DFT results

| Crystal | Symmetry | Case | Theory | Remark | E_TS for H2S dissociation in r2SCAN [eV] |
|---|---|---|---|---|---|
| NdPd2Ge | Pnma, #62 | (2 0 1) surface plane | DFT (r2SCAN) | on (201), S next to Nd and Pd, H to Pd, at a higher saddle than the lowest, with the bond at 1.62 Å | -0.7 |
| Sc4Ni3Ru | P4/mmm | (104) surface | DFT (r2SCAN) | on (104), S nearest to Ru and Sc, H to Ru, at a higher saddle than the lowest, with the bond at 1.39 Å | -1.011 |
| W2Ni3Si | P63/mmc | (11-20) surface | DFT (r2SCAN) | on (11−20), nearest to Ni, at a higher saddle than the lowest, with the bond at 1.42 Å | -0.891 |
| Sc6Ni5Ru | Cmmm, #65 | (0 1 0) surface plane | DFT (r2SCAN) | on (010), next to Sc, at a higher saddle than the lowest, with the bond at 1.48 Å | -0.432 |